{"formula": "NaLa(SeO3)2", "sg": "P21/c", "xc": "r2SCAN shifted to the HSE06 gap", "refractive index at 589 nm (at 48° from c)": 1.88, "refractive index at 589 nm (along b)": 1.88, "refractive index at 589 nm (at 30° from a)": 1.93}
{"formula": "C12H10Cl2N2O2", "sg": "P-1", "xc": "r2SCAN+rVV10", "electron effective mass [electron masses]": 9.30}